Simulation summary

compound; method; remark; result
SiClI(a) → SiCl(a) + I(a) on the Si-terminated (111) face of NiSi2; harmonic transition-state theory on rev-vdW-DF2; "this method missed its lab check on barriers; no saddle, as the path falls straight to the products"; "log10 of the forward rate constant in s⁻¹ (200 °C) 12.9; log10 of the forward rate constant in s⁻¹ (300 °C) 12.8; log10 of the forward rate constant in s⁻¹ (400 °C) 12.7; log10 of the backward rate constant in s⁻¹ (300 °C, per site at unit coverages) 10.6"
reaction Ru(CH3)Cp(CO)2* + H* → Ru(CH3)(CO)2* + CpH* on Ru(0001); harmonic transition-state theory on RPBE//rev-vdW-DF2; only an estimate, as no saddle converged; "log10 of the forward rate constant in s⁻¹ (200 °C, per site at unit coverages) 3.3; log10 of the forward rate constant in s⁻¹ (300 °C, per site at unit coverages) 5.2; log10 of the forward rate constant in s⁻¹ (400 °C, per site at unit coverages) 6.5; log10 of the backward rate constant in s⁻¹ (300 °C, per site at unit coverages) 2.9"